Task: estimate the r2SCAN+rVV10 result for the point defect Pb<sub>Ga</sub> in GaSb.
Answer: nearest-neighbour distance d<sub>NN</sub> of Pb (neighbour: Sb), charge 0 2.90 Å and magnitude of the Pb displacement from its lattice site for defect charge 0 0.47 Å